Simulation summary

## RuCr2 [Fd-3m, #227], neutral antisite chromium on the ruthenium sublattice (Cr_Ru), 24-atom cell
r²SCAN results
density of electronic states g(E) within roughly 0.4 eV on either side of the Fermi level: 0.914 states/eV per atom